Simulation summary

compound  system  theory  remark  surface excess stress per side of the slab, parallel to the 5.21 Å cell axis (negative if compressive) [N/m]  half the slab's total excess 2D stress perpendicular to the 5.21 Å lattice vector (tensile positive) [N/m]  per-face excess shear stress magnitude along the 5.21 Å cell vector [N/m]
vacuum-separated Hf0.5Zr0.5O2 (101) slab containing 3 cation layers and constructed from the monoclinic structure (space group P21/c)  alternating Hf and Zr planes, bare surfaces  r²SCAN+rVV10  not checked against measurements; the film left that phase as it relaxed, and what it became depends on the search  -0.40  0.24  0.36